First-principles data

[PBE] Nb2MoCN2 in P-6m2, no. 187: C33 = 711.0 GPa, C44 = 185.1 GPa, ν_H = 0.243, polycrystalline longitudinal sound velocity = 8.303 km s⁻¹, transverse sound velocity v_t of the polycrystalline aggregate = 4.838 km s⁻¹, Debye temperature from elastic constants = 721.9 K
[PBEsol] Ca3La3CdPb in R-3m, no. 166: C33 = 67.17 GPa, C44 = 19.60 GPa, maximum phonon frequency at Γ (simulation cell) = 232.3 1/cm, ν_H = 0.259, polycrystalline longitudinal sound velocity = 3.193 km s⁻¹, transverse sound velocity v_t of the polycrystalline aggregate = 1.821 km s⁻¹
[PBEsol] beta-tritin tetranitride: C33 = 260.3 GPa, C44 = 32.70 GPa, ν_H = 0.380, Vickers hardness (empirical model) = 4.583 GPa, polycrystalline longitudinal sound velocity = 5.137 km s⁻¹, transverse sound velocity v_t of the polycrystalline aggregate = 2.262 km s⁻¹ [experiment: Sn3N4 (γ, spinel, Fd-3m): Vickers hardness 11 GPa]
[PBE] strontium nitride fluoride in R-3m, no. 166: C33 = 83.81 GPa, C44 = 23.54 GPa, ν_H = 0.252, polycrystalline longitudinal sound velocity = 4.657 km s⁻¹, transverse sound velocity v_t of the polycrystalline aggregate = 2.680 km s⁻¹, Debye temperature from elastic constants = 329.8 K
[PBE] Sc2VN3 in P-3m1: C33 = 477.2 GPa, C44 = 172.5 GPa, ν_H = 0.206, polycrystalline longitudinal sound velocity = 9.715 km s⁻¹, transverse sound velocity v_t of the polycrystalline aggregate = 5.914 km s⁻¹, Debye temperature from elastic constants = 892.2 K
[PBE] AuCu3 in P-6m2, no. 187: C33 = 209.7 GPa, C44 = 34.35 GPa
[PBEsol] Hf2TiC3 in P-3m1, no. 164: C33 = 476.9 GPa, C44 = 197.7 GPa, ν_H = 0.208, polycrystalline longitudinal sound velocity = 6.891 km s⁻¹, transverse sound velocity v_t of the polycrystalline aggregate = 4.183 km s⁻¹, Debye temperature from elastic constants = 608.9 K
[PBEsol] ThCd3 in P63/mmc, no. 194: C33 = 128.8 GPa, C44 = 28.43 GPa, ν_H = 0.384, polycrystalline longitudinal sound velocity = 3.252 km s⁻¹, transverse sound velocity v_t of the polycrystalline aggregate = 1.410 km s⁻¹, Debye temperature from elastic constants = 164.5 K
[PBE] HfTa2C3 in P-3m1, no. 164: C33 = 541.0 GPa, C44 = 241.9 GPa, ν_H = 0.208, polycrystalline longitudinal sound velocity = 6.515 km s⁻¹, transverse sound velocity v_t of the polycrystalline aggregate = 3.955 km s⁻¹, Debye temperature from elastic constants = 574.5 K
[PBEsol] Cs2BrI in P4/mmm, no. 123: C33 = 28.29 GPa, C44 = 7.37 GPa, ν_H = 0.251, polycrystalline longitudinal sound velocity = 2.337 km s⁻¹, transverse sound velocity v_t of the polycrystalline aggregate = 1.347 km s⁻¹, Debye temperature from elastic constants = 128.4 K
[PBE] Ni2Cu3Al5 in P4/mmm: C33 = 160.7 GPa, C44 = 102.8 GPa
[PBE+D3(BJ)] MoPI in P63mc, no. 186: C33 = 151.3 GPa, C44 = 44.80 GPa